Simulation summary

Cr$_2$S$_3$Se [P3m1] by LDA (remark: without LO-TO splitting) => highest Γ-point phonon frequency 525 cm⁻¹
Lu$_2$MnNi$_3$Ge$_4$ [C222] by PBEsol => longitudinal sound speed in the polycrystalline material 4.836 km/s, transverse wave speed c$_T$ in a polycrystalline solid 2.558 km/s, Debye temperature Θ$_D$ from the average sound velocity 343.6 K
V$_3$Nb$_5$ [P4/mmm] by PBEsol => bulk elastic modulus 184 GPa
HgZn$_7$S$_6$Te$_2$ [P3m1] by WC (remark: doubtful: the gap is so narrow that the bands may be inverted) => m$_e$* 0.11 mₑ